DFT results

Task: estimate the r2SCAN+rVV10 result for a single Ge adatom on Ir(111).
Answer: distance to the nearest Ir atom (at the easiest hop's saddle) 2.41 Å, height above the clean surface's outermost atom (at the easiest hop's saddle) 2.00 Å, Bader charge (at the easiest hop's saddle) 0.52 e and magnitude of its Hirshfeld spin moment (at the easiest hop's saddle) 0.00 μB